DFT results

| formula | case | method | remark | result |
|---|---|---|---|---|
| the reaction cyclo[C(CC)CHCHCHCHCH]* → cyclo[C(CC)CCHCHCHCH]* + H* on Ru(10-15) | - | optB88-vdW//rev-vdW-DF2 | not checked against measurements | reaction energy E_rxn, non-interacting separate adsorbates 0.05 eV |
| AlN(0001), with NH2 on three in four of the top Al atoms and NH3 on the rest | reaction NH2* + BuSH → SBu* + NH3 (BuSH = butanethiol), 1.00 nm² cell | r²SCAN+rVV10 | not checked against measurements; the polar slab has an unscreened field | reaction energy from the separated reactants to the adsorbed products -0.04 eV; reaction energy between isolated reactants and isolated products 0.23 eV; ΔE_des (gaseous product) 0.27 eV |